| Formula | Space group | Case | Method | Work function [eV] |
|---|---|---|---|---|
| Ba3CaMg | #63 | (0 0 1) face, 9.3 Å film | HISS | 2.49 |
| Nb8Mo | - | (110) film, about 14 Å thick | r²SCAN | 4.59 |
| Nb6CP2 | C2/m | (110) surface, 12.7 Å film | HSE | 3.61 |
| AlCu2LaMg | #119 | (1 0 0) face, 4.1 Å film | GGA-PBEsol | 3.21 |
| CaIrP | P213 | (001) surface, 12.3 Å film | HSE | 3.90 |
| IrLa3 | #62 | (1 0 0) face, 11.0 Å film | r²SCAN | 2.89 |
| IrPZr | #189 | (10-10) face, 22.1 Å film | HSE | 3.24 |
| LiNbOsSn | #216 | (1 1 0) face, 6.7 Å film | r2SCAN+D3(BJ)-ATM+SOC | 3.95 |
| PdNiCu2 | R-3m | (11-20) surface, 3.9 Å film | AM05 | 4.31 |
| Ca3In3Mg2 | #71 | (1 0 0) face, 11.7 Å film | r2SCAN+D3(BJ)+SOC | 3.55 |
| NbSeTi | #129 | free-standing 2D crystal, 1 layer | LDA | 4.54 |
| ZrPt7Ge2 | I4/mmm | (100) surface, 4.0 Å film | GGA-PBEsol | 4.92 |
| GeTaTi2 | #123 | (1 1 0) face, 11.7 Å film | LDA | 4.73 |
| Si3VW4 | #140 | (1 0 1) face, 10.7 Å film | r²SCAN | 4.51 |
| AuIn3Zr4 | #123 | (1 1 0) face, 6.6 Å film | r²SCAN | 3.89 |
| orthorhombic GeMnNi | #62 | (0 1 0) face, 7.3 Å film | HSE | 4.62 |